Computed values

We ran rVV10 on ordered GeS0.25Te0.25Se0.5 (Pm) (-1.5% biaxial strain in the (001) plane) and found that its distance from tellurium to the furthest atom in its first coordination sphere is 2.875 angstrom and its perpendicular strain ε_⊥ along the (001) normal is 0.902 %.